Ge [Fd-3m], interstitial Co at the coherent twin boundary on (111), charge +1 by r²SCAN → Q_Bader(Co), lowest-energy fault site 0.20 e, d_min(Co–X) at the minimum-energy site in the fault, X = any neighbouring atom 2.315 angstrom, Bader charge on Co in the bulk-like region far from the fault 0.37 e, nearest-neighbor distance of Co far from the fault 2.516 angstrom
interstitial Co in amorphous Ga2O3, charge +3, mean over cells' lowest sites by r²SCAN (remark: a learned potential made the glass) → net Bader charge of Co 1.52 e, total magnetization 3 μ_B
uncovered (0001) face of cobalt, surface Co atom (bonded to 9 Co, and to Co of the adsorbate; 0.1 Å below the adsorbate-free surface's top heavy atom; one of 2 alike) beside intact adsorbed CoCp2, coverage 1.19 per nm² by r²SCAN on r²SCAN+rVV10 geometries (remark: partly dissociated, with a bond stretched by over 18%; at best metastable, as a reacted form is lower) → Bader charge on Co in the ground state -0.04 e, Bader charge on Co in the core-hole state, including the charge of the hole -0.15 e, local spin magnetic moment on Co in the ground state 1.86 μ_B, μ_spin(Co) with the core hole 0.54 μ_B